At the DD-r2SCAN level, a vacancy of Ga next to interstitial H in beta-Ga2O3 (C2/m) (on the Ga site with 4 O neighbours at a mean 1.84 Å, net spin 1 μB at charge +1 and 2 μB at charge 0, in a metastable form at charge +1) (remark: may be a broken-symmetry spin state; one charge is never the lowest (negative U); the spin is unsure; such values missed their lab check) shows a vertical emission energy for recombination of a conduction band electron with the defect in charge state +1 of 2.36 eV and a Franck-Condon photoionization energy for electron release from charge 0 of 5.16 eV.
According to DD-r2SCAN, N on O's site next to N on O's site in monoclinic HfO2 (P21/c) (on the O site with 3 Hf neighbours at a mean 2.08 Å and the O site with 3 Hf neighbours at a mean 2.08 Å, net spin 1 μB at charge +1 and 0 μB at charge 0) (remark: it has rearranged away from the named sites; one charge is never the lowest (negative U); the host also self-traps holes; such values missed their lab check) has an E_em^vert (h⁺ capture, initial q = 0) of 1.87 eV and a vertical optical transition energy for hole ionization at q = +1 of 4.69 eV.
According to DD-r2SCAN, a Sn_La center in A-type lanthanum(III) oxide (total magnetization (μB): 0 for q = -1, 1 for q = -2, metastable minimum for q = -1) (remark: one charge is never the lowest (negative U); the host also self-traps holes; such values missed their lab check) has an E_em^vert (h⁺ capture, initial q = -2) of 3.49 eV.
At the DD-r2SCAN level, the Sc_Al–V_Al complex in wurtzite aluminum nitride (total magnetization (μB): 1 for q = -2, 0 for q = -3, metastable minimum for q = -2) (remark: such values missed their lab check) shows a vertical emission energy for recombination of a conduction band electron with the defect in charge state -2 of 2.42 eV, a Franck-Condon photoionization energy for electron release from charge -3 of 4.17 eV, an E_em^vert (h⁺ capture, initial q = -3) of 2.48 eV and a vertical optical transition energy for hole ionization at q = -2 of 4.23 eV.
According to r2SCAN, Al on Si's site next to O on N's site in beta-Si3N4 (P63/m) (on the N site with 3 Si neighbours at a mean 1.73 Å, net spin 1 μB at charge -1 and 0 μB at charge -2) (remark: one charge is never the lowest (negative U); the pair isn't bound at some charges; such energies were too low in their lab check) has a vertical emission energy for recombination of a conduction band electron with the defect in charge state -1 of 0.11 eV, a Franck-Condon photoionization energy for electron release from charge -2 of 2.62 eV, an E_em^vert (h⁺ capture, initial q = -2) of 2.36 eV and a vertical optical transition energy for hole ionization at q = -1 of 4.88 eV.
According to HSE06, the Te_As–V_Ga complex in zinc-blende gallium(III) arsenide (F-43m) (net magnetization 1 μB (q = -1), 0 μB (q = -2)) (remark: such energies were too low in their lab check) has a vertical emission energy for recombination of a conduction band electron with the defect in charge state -1 of 0.59 eV and a vertical optical transition energy for hole ionization at q = -1 of 0.75 eV.
According to HSE06, F on C's site in 3C-SiC (F-43m) (net spin 0 μB at charge +3 and 1 μB at charge +2) (remark: such energies were too low in their lab check) has a vertical emission energy for recombination of a conduction band electron with the defect in charge state +3 of 0.96 eV, a Franck-Condon photoionization energy for electron release from charge +2 of 1.31 eV, an E_em^vert (h⁺ capture, initial q = +2) of 0.92 eV and a vertical optical transition energy for hole ionization at q = +3 of 1.27 eV.
According to r2SCAN, the N_O–Li_i complex in α-quartz silicon dioxide (P3221) (net magnetization 1 μB (q = +1), 0 μB (q = 0)) (remark: such energies were too low in their lab check) has a vertical emission energy for recombination of a conduction band electron with the defect in charge state +1 of 3.76 eV, a Franck-Condon photoionization energy for electron release from charge 0 of 6.29 eV, an E_em^vert (h⁺ capture, initial q = 0) of 0.32 eV and a vertical optical transition energy for hole ionization at q = +1 of 2.85 eV.
According to HISS, a Ti_Zr center in monoclinic zirconium oxide (P21/c) (net magnetization 2 μB (q = +2), 1 μB (q = +1)) (remark: the same atoms are lower as another defect; such values missed their lab check) has a vertical emission energy for recombination of a conduction band electron with the defect in charge state +2 of 3.92 eV.
According to HISS, Mn on C's site in C (Fd-3m) (net spin 1 μB at charge 0 and 0 μB at charge -1) (remark: such values missed their lab check) has a vertical emission energy for recombination of a conduction band electron with the defect in charge state 0 of 2.57 eV, a Franck-Condon photoionization energy for electron release from charge -1 of 2.63 eV, an E_em^vert (h⁺ capture, initial q = -1) of 3.39 eV and a vertical optical transition energy for hole ionization at q = 0 of 3.45 eV.
According to DD-r2SCAN, a Bi_In center in zinc-blende indium(III) phosphide (net magnetization 1 μB (q = +1), 0 μB (q = 0)) (remark: such values missed their lab check) has a vertical emission energy for recombination of a conduction band electron with the defect in charge state +1 of 0.56 eV, a Franck-Condon photoionization energy for electron release from charge 0 of 0.86 eV, an E_em^vert (h⁺ capture, initial q = 0) of 0.62 eV and a vertical optical transition energy for hole ionization at q = +1 of 0.92 eV.
At the r2SCAN level, a Rh_Hf center in ordered Hf0.5Zr0.5O2 (Pc) (net magnetization 1 μB (q = 0), 0 μB (q = -1)) (remark: the host also self-traps holes; such energies were too low in their lab check) shows an E_em^vert (h⁺ capture, initial q = -1) of 0.61 eV and a vertical optical transition energy for hole ionization at q = 0 of 2.25 eV.
At the HSE06 level, a Pb_Mg center in rock-salt magnesia (net magnetization 0 μB (q = +2), 1 μB (q = +1)) (remark: such energies were too low in their lab check) shows a vertical emission energy for recombination of a conduction band electron with the defect in charge state +2 of 2.09 eV, a Franck-Condon photoionization energy for electron release from charge +1 of 4.99 eV, an E_em^vert (h⁺ capture, initial q = +1) of 1.55 eV and a vertical optical transition energy for hole ionization at q = +2 of 4.45 eV.
According to DD-r2SCAN, a B_i center in BN (boron nitride) (F-43m) (total magnetization (μB): 0 for q = +1, 1 for q = 0, metastable minimum for q = +1) (remark: such values missed their lab check) has a vertical emission energy for recombination of a conduction band electron with the defect in charge state +1 of 1.03 eV, a Franck-Condon photoionization energy for electron release from charge 0 of 4.68 eV, an E_em^vert (h⁺ capture, initial q = 0) of 2.00 eV and a vertical optical transition energy for hole ionization at q = +1 of 5.65 eV.
According to HSE06, the Li_Ga–S_N complex in alpha-gallium(III) nitride (net magnetization 1 μB (q = 0), 0 μB (q = -1)) (remark: such energies were too low in their lab check) has a vertical emission energy for recombination of a conduction band electron with the defect in charge state 0 of 1.70 eV and a vertical optical transition energy for hole ionization at q = 0 of 1.52 eV.
At the DD-r2SCAN level, a Pt_Al center in alpha-aluminium oxide (R-3c) (net magnetization 2 μB (q = -1), 1 μB (q = -2)) (remark: one charge is never the lowest (negative U); such values missed their lab check) shows a vertical emission energy for recombination of a conduction band electron with the defect in charge state -1 of 1.03 eV, a Franck-Condon photoionization energy for electron release from charge -2 of 5.24 eV, an E_em^vert (h⁺ capture, initial q = -2) of 4.90 eV and a vertical optical transition energy for hole ionization at q = -1 of 9.12 eV.
At the HISS level, a Ni_Si center in sinoite (disilicon dinitride oxide) (net magnetization 5 μB (q = +1), 4 μB (q = 0)) (remark: the spin is unsure; such values missed their lab check) shows a vertical emission energy for recombination of a conduction band electron with the defect in charge state +1 of 5.46 eV and a vertical optical transition energy for hole ionization at q = +1 of 1.97 eV.
At the HSE06 level, an Y_In center in bixbyite indium sesquioxide (In site with O coordination number 6 and average bond distance 2.19 Å, supercell moment 1 μB for charge +1, 0 μB for charge 0) (remark: such energies were too low in their lab check) shows a vertical emission energy for recombination of a conduction band electron with the defect in charge state +1 of 1.11 eV.
At the HSE06 level, the Ag_Zn–V_O complex in B4 zinc(II) oxide (net magnetization 1 μB (q = 0), 0 μB (q = -1)) (remark: one charge is never the lowest (negative U); such energies were too low in their lab check) shows a vertical emission energy for recombination of a conduction band electron with the defect in charge state 0 of 0.10 eV, a Franck-Condon photoionization energy for electron release from charge -1 of 1.67 eV, an E_em^vert (h⁺ capture, initial q = -1) of 0.88 eV and a vertical optical transition energy for hole ionization at q = 0 of 2.45 eV.
At the HISS level, As on Si's site next to Te on Si's site in diamond cubic Si (Fd-3m) (net spin 1 μB at charge +2 and 0 μB at charge +1) (remark: it has rearranged away from the named sites; the pair isn't bound at some charges; such values missed their lab check) shows a vertical emission energy for recombination of a conduction band electron with the defect in charge state +2 of 0.84 eV and a vertical optical transition energy for hole ionization at q = +2 of 0.58 eV.
According to DD-r2SCAN, a Rh_Ti center in rutile titania (P42/mnm) (net magnetization 1 μB (q = 0), 0 μB (q = -1)) (remark: depends on the cell's size; such values missed their lab check) has a vertical emission energy for recombination of a conduction band electron with the defect in charge state 0 of 1.51 eV and a Franck-Condon photoionization energy for electron release from charge -1 of 2.84 eV.
According to r2SCAN, the C_Ge–S_Ge complex in diamond-cubic germanium (Fd-3m) (net magnetization 1 μB (q = +1), 0 μB (q = 0)) (remark: such energies were too low in their lab check) has a vertical emission energy for recombination of a conduction band electron with the defect in charge state +1 of 0.28 eV, a Franck-Condon photoionization energy for electron release from charge 0 of 0.43 eV and a vertical optical transition energy for hole ionization at q = +1 of 0.17 eV.
According to HSE06, the B_Si–V_Si complex in zinc-blende Si0.5Ge0.5 (ordered compound, not a random alloy, M_tot(q = -1) = 2 μB, M_tot(q = -2) = 1 μB) (remark: the spin is unsure; the pair isn't bound at some charges; such energies were too low in their lab check) has a vertical emission energy for recombination of a conduction band electron with the defect in charge state -1 of 0.13 eV, a Franck-Condon photoionization energy for electron release from charge -2 of 0.48 eV, an E_em^vert (h⁺ capture, initial q = -2) of 0.61 eV and a vertical optical transition energy for hole ionization at q = -1 of 0.97 eV.